Simulation summary

We ran DFT-PBEsol on the band of the O-H stretch of hydrogen-bonded OH bonded to two Hf (one mode per cell) at the reacting site after the step O-H* + SiMe2(NMe2)2 → O-SiMe2(NMe2)* + HNMe2 on hydroxylated m-HfO2(-111) (2.3 terminal OH and 2.3 μ-OH per nm²) (lateral cell size 1.3 nm²) (remark: not checked against measurements; the product may have lower forms; rough, from few k-points) and found that its I_IR per cell (in-plane, x + y) is 890 km/mol.
When an In atom (with a share of the trapped electrons; neighbours O at 2.32, 2.33, 2.38, 2.43 and 2.61 Å; nearest metal In at 3.11 Å; 3.54 Å from the defect) at interstitial H (charge -1; as a hydroxyl; nearest metals Ga at 2.5 Å, In at 2.6 Å, Ga at 2.7 Å, In at 2.7 Å and In at 3.5 Å) in amorphous In-Ga oxide (In:Ga = 1:2) is calculated with DFT-r2SCAN (remark: not checked against measurements; a learned potential made the glass; metals trap two of the electrons, and in HSE06 such forms are almost never as stable as charge +1; includes a lasting rearrangement of the glass; without the cell's charged background, about 0.2 eV higher per unit of positive charge; with the core hole its sign may differ), the initial-state In 1s core-level binding energy shift relative to the In average in the defect-free film is 0.28 eV and the initial-state In 1s core-level binding energy shift relative to the same atom in the defect-free structure is -0.05 eV.